Computed values

HSE06 (relaxed in HSE06) gives substitutional N on the O site in amorphous Ga-Zn-O (Ga:Zn = 1:5) (O site originally coordinated by two Zn (1.88, 1.90 Å) and one Ga (1.98 Å), Fermi level at the CBM, referenced to ½N2 and ½O2) (remark: a learned potential made the glass; not checked against measurements, and a related check on crystals missed; one site in one model) a formation energy at charge 0 of 4.65 eV.
r2SCAN + Boltzmann transport with a constant mean free path predicts that C14 Laves phase Re2Lu (r2SCAN-relaxed structure) (remark: not checked against measurements) has a relative resistivity change in a transverse magnetic field (orbital effect, averaged over three axes, B times mean free path of 100 T nm) of 1.9 %, a relative resistivity change in a transverse magnetic field (orbital effect, averaged over three axes, B times mean free path of 1000 T nm) of 47 %, an orbital Δρ/ρ (B ∥ I, three-axis average, Bℓ = 100 T nm) of 0.75 % and an orbital Δρ/ρ (B ∥ I, three-axis average, Bℓ = 1000 T nm) of 11 %.
HSE06 on r2SCAN geometries predicts that an In atom (bonded to 5 O; 3.90 Å from the defect) at interstitial H (charge -1; as a hydroxyl; nearest metals Zn at 2.6 Å, In at 2.6 Å, Zn at 3.0 Å, In at 3.0 Å and In at 3.2 Å) in amorphous In-Ga-Zn oxide (In:Ga:Zn = 5:1:3) (remark: such values missed their lab check, which had only other elements; a learned potential made the glass; it may ionize in a larger cell; metals trap two of the electrons, and in HSE06 such forms are almost never as stable as charge +1; includes a lasting rearrangement of the glass) has a C_Q(¹¹⁵In) of 264 MHz.
transition-state theory on rev-vdW-DF2//r2SCAN+rVV10 gives the reaction [C5H13O2Si]* + HfCp(NMe2)3 → NMe2* + [C5H13O2Si]Hf(C5H5)(NMe2)2* (HfCp(NMe2)3 = (cyclopentadienyl)tris(dimethylamido)hafnium) at a full inhibitor layer of trimethoxy(propyl)silane (bound by Si(nPr)(OMe)3 + H* → SiC5H13O2* + CH4O; 2.5 per nm²) on amorphous HfO2 surface with an OH density of 6.7 nm⁻² (1.19 nm² supercell, gas pressure 10 Pa) (remark: not checked against measurements; from a constrained structure, not a true saddle; one patch of a glass that a learned potential made; the final products' energy is unknown; with estimated vibrations) a log10 of the net turnover frequency in s⁻¹ at 150 °C, neglecting competing reactions of -39.7, a log10 of the net turnover frequency in s⁻¹ at 250 °C, neglecting competing reactions of -33.5 and a log10 of the net turnover frequency in s⁻¹ at 350 °C, neglecting competing reactions of -29.2.
r2SCAN+rVV10 gives initially bare Ir(111), after adsorbing 1.3 S per nm² (0.76 nm² cell) an initial mean Bader charge of surface Ir later bonded to 1 added S of -0.07 e, an avg. Bader partial charge, surface Ir carrying 1 added S, after modification of 0.04 e, a mean d(Ir–Ir) of intact back bonds, pre-modification, surface Ir receiving 1 added S of 2.699 Å and a d_bb(Ir–Ir), mean over intact back bonds, after modification, surface Ir bonded to 1 added S of 2.734 Å.
transition-state theory on rev-vdW-DF2//r2SCAN+rVV10 gives tricarbonyl(1,3-cyclohexadiene)ruthenium adsorbed on a full inhibitor layer of bis(dimethylamino)dimethylsilane (bound by SiMe2(NMe2)2 → SiC4H12N* + C2H6N*; 1.1 per nm²) on pristine (100) surface of TiN (1.78 nm² supercell, gas pressure 10 Pa) (remark: not checked against measurements; with estimated vibrations) a log₁₀ of the equilibrium fractional surface coverage of the undissociated molecule at 250 °C, reactions excluded of -11.4.
r2SCAN predicts that an O atom (bonded to 2 In and 2 Zn; 2.27 Å from the defect) at an O vacancy holding two H (charge +2; as one H on metal and a hydroxyl; the missing O was bonded to 3 In and 1 Ga; nearest metals Ga at 1.8 Å, In at 2.3 Å, In at 2.5 Å, In at 2.5 Å and Ga at 3.6 Å) in a-InGaZnO (In:Ga:Zn = 2:1:2) (remark: such values missed their lab check; a learned potential made the glass) has a ¹⁷O NMR quadrupolar coupling parameter C_Q of -2.90 MHz and a η_Q of 0.42.
r2SCAN predicts that Pca2₁ ZrO2 with La on 6.25% and Ta on 6.25% of the cation sites ((001) film, in-plane biaxial strain 0%, a single quasi-random Zr28La2Ta2O64 configuration) (remark: not checked against measurements) has an average low-frequency dielectric constant at constant strain of 28.1, an ε_zz^S (static, z along the film normal) of 30.4, a tr(ε_∞)/3 of 5.05, a low-frequency dielectric constant along [100], the long axis, at constant strain of 23.2, a static dielectric constant along b at fixed strain of 30.8 and a static dielectric constant along the polar c axis at fixed strain of 30.4.